Computed values

1. aqueous half-reaction [Ni(OH)3(H2O)3] + H⁺ + e⁻ ⇌ [Ni(OH)2(H2O)4]: r²SCAN-D4/SMD//B3LYP-D4 with no outer waters (remark: the same calculation in ωB97M-V/SMD missed its lab check; the method's mean absolute error on like measurements is 0.26 V) E°_red (vs. SHE) 1.04 V
2. adatom of Sb on free-standing pentagonal monolayer PdSe₂: rev-vdW-DF2 (remark: such values missed their lab check) charge-state transition level (+1/0) referenced to the VBM 0.20 eV, charge-state transition level (+1/0) under the CBM 1.19 eV, Fermi-level position of the +1/0 charge-state transition, with the vacuum level as zero -5.39 eV, charge-state transition level (0/−1) referenced to the VBM 1.18 eV, charge-state transition level (0/−1) under the CBM 0.21 eV, Fermi-level position of the 0/-1 charge-state transition, with the vacuum level as zero -4.42 eV